Simulation summary

[r²SCAN-D4/SMD//B3LYP-D4 with 12 explicit outer waters] reaction [Rh(H2O)6]³⁺ + C3H3N2⁻ ⇌ [Rh(C3H4N2)(OH)(H2O)4]²⁺ + H2O in aqueous solution, ligand, in any protonation state: pyrazole (remark: the same calculation in ωB97M-V/SMD missed its lab check; the method's mean absolute error on like measurements is 2.9 log units): log10 of the complex formation constant at 25 °C = 20.2
[PBE0-D3(BJ)/SMD//B3LYP-D4 with no outer waters] the aqueous equilibrium [In(H2PO4)2(H2O)4]⁺ + H2PO4⁻ ⇌ [In(H2PO4)3(H2O)3] + H2O, ligand, in any protonation state: phosphate (remark: the same calculation in ωB97M-V/SMD missed its lab check; the method's mean absolute error on like measurements is 10.0 log units): log10 of the complex formation constant at 25 °C = 10.1
[ωB97M-V/SMD//B3LYP-D4 with 12 explicit outer waters] aqueous equilibrium [Pt(SO4)(H2O)3] + SO4²⁻ ⇌ [Pt(SO4)2(H2O)2]²⁻ + H2O, ligand, in any protonation state: sulfate (remark: this method missed its lab check; the method's mean absolute error on like measurements is 2.5 log units): log10 of the complex formation constant at 25 °C = 1.7, standard Gibbs free energy change for the reaction at 25 °C = -10.0 kJ mol⁻¹
[LC-ωPBE-D3(BJ)/SMD//B3LYP-D4 with no outer waters] the aqueous equilibrium [Co(H2O)6]³⁺ + C3H4N2 ⇌ [Co(C3H4N2)(H2O)5]³⁺ + H2O, ligand, in any protonation state: imidazole (remark: the same calculation in ωB97M-V/SMD missed its lab check; the method's mean absolute error on like measurements is 10.4 log units; a species may have a lower form): log10 of the complex formation constant at 25 °C = 12.5
[ωB97M-V/C-PCM//B3LYP-D4 with no outer waters] reaction [Mo(H2O)6]³⁺ + C2H3O2⁻ ⇌ [Mo(C2H3O2)(H2O)5]²⁺ + H2O in aqueous solution, ligand, in any protonation state: acetate (remark: the same calculation in ωB97M-V/SMD missed its lab check): log10 of the complex formation constant at 25 °C = 22.3
[r²SCAN-D4/SMD//B3LYP-D4 with 12 explicit outer waters] reaction [Ge(H2O)4]²⁺ + H2PO4⁻ ⇌ [Ge(H2PO4)(H2O)2]⁺ + 2 H2O in aqueous solution, ligand, in any protonation state: phosphate (remark: the same calculation in ωB97M-V/SMD missed its lab check; the method's mean absolute error on like measurements is 2.9 log units): log10 of the complex formation constant at 25 °C = 4.1
[PBE0-D3(BJ)/SMD//B3LYP-D4 with 12 explicit outer waters] solution equilibrium [Ce(H2O)8]^3+ + C3H6NO2^- <=> [Ce(C3H6NO2)(H2O)6]^2+ + 2 H2O with water as the solvent, ligand, in any protonation state: β-alaninate (remark: the same calculation in ωB97M-V/SMD missed its lab check; the method's mean absolute error on like measurements is 3.3 log units): log10 of the complex formation constant at 25 °C = 4.7
[LC-ωPBE-D3(BJ)/SMD//B3LYP-D4 with no outer waters] aqueous equilibrium [ScCl(H2O)5]²⁺ + Cl⁻ ⇌ [ScCl2(H2O)5]⁺ (remark: the same calculation in ωB97M-V/SMD missed its lab check; the method's mean absolute error on like measurements is 10.4 log units): log10 of the complex formation constant at 25 °C = 4.4